Calculated properties

At the r2SCAN on r2SCAN+rVV10 geometries level, a C atom (in a molecule with no bond to the surface; bonded to 3 H and Si; one of 6 alike) of intact adsorbed SiMe3(NHSiMe3) on amorphous HfO2 surface with OH at an areal density of 6.7 nm⁻² (adsorbate coverage of 0.84 per nm²) (remark: one small patch, and a learned potential made the glass) shows a ground-state q_Bader(C) of -0.69 e, a C Bader charge (core-hole state, incl. hole charge) of -1.38 e, an extra electrons in the adsorbate's Bader volumes with the core hole relative to the ground state (overestimate of charge transfer) of 0.07 and a max–min spread in initial-state C 1s chemical shifts among like atoms of 0.11 eV.